Computed values

Q: What does r²SCAN+rVV10 give for Ge-doped tetragonal Hf0.5Zr0.5O2 (P42/nmc) with 6.25% of the cation sites substituted (epitaxial constraint: polar phase (001), biaxial strain +2%, orientation of lowest energy for this phase, 1 SQS, Hf15Zr15Ge2O64) (remark: the tetragonal cell is distorted, and is tetragonal only on average)?
A: The Bader charge of Ge (average) is 2.50 e, the Bader charge of Hf (average) is 2.73 e, the Bader charge of Zr (average) is 2.69 e and the Bader charge of O (average) is -1.35 e.

Task: estimate the r²SCAN+rVV10 result for polar o-ZrO2 with 6.25% of the cations replaced by Ge (epitaxial constraint: polar phase (111), biaxial strain -2%, orientation of lowest energy for this phase, 1 SQS, Zr30Ge2O64).
Answer: Bader charge of Ge (average) 2.53 e, Bader charge of Zr (average) 2.69 e and Bader charge of O (average) -1.34 e